Calculated properties

Q: What does LAK give for AlTaNbW5 in Pm (remark: doubtful: it includes the strain energy of another functional's geometry)?
A: The mixing energy relative to AlTa₂W₅ and AlNb₂W₅ in the Pm structure is -0.316 meV/atom.